Compound & Space group & System & Functional & Remark & Result \\
\hline
amorphous silicon oxycarbide with 9% C and no H (modelled as Si42C10O64) & - & reaction Si-C + CH3OH → Si-OCH3 + H-C of one molecule with one Si-C bond, at one 1.95 Å bond picked as typical, with the attacked Si bonded to 2 O and 2 C, and the leaving C to 4 Si at angles of 96°, 103° and 127° to the bond & r2SCAN+rVV10 & not checked against measurements; the glass is a bond-switching model & insertion energy of the intact molecule from the gas phase to a site beside the bond in the empty glass -0.66 eV \\
an O vacancy near the interface of GeO2 on Ge(001) & - & 4.8 Å into the amorphous GeO2 from interface 1, at a site bonded to 2 Ge & HISS & one site in one model; one charge is only metastable; not converged with the cell's size; the same calculation in HSE06 missed its lab check & ε(+2/+1) − E$_{VBM}$, Ge -1.20 eV \\
Cl at the interface of a Σ7 (0001) twist bicrystal of hcp Ru & - & sitting substitutionally on Ru positions, solute excess counted as 2.26 solute atoms per nm² & r2SCAN & the solute changed the boundary's structure & minimum Cl–Ru separation 2.32 Å; chlorine solute charge by Bader partitioning -0.52 e; change in grain boundary normal expansion with respect to the clean boundary 0.07 Å \\
SiO2 & P41212 & α-cristobalite structure, in tension along [110], other stresses relaxed & r2SCAN & the structure may change to another form before the highest stress; past the first instability in r2SCAN & transverse strain along [001] at 15% tensile strain 3.3 %; transverse strain along [001] at 15.3% tensile strain 3.2 %; transverse strain along [001] at 15.6% tensile strain 3.2 %; transverse strain along [001] at 16.2% tensile strain 3.0 %; transverse strain along [001] at 17.5% tensile strain 2.4 %; transverse strain along [001] at 20% tensile strain 1.4 % \\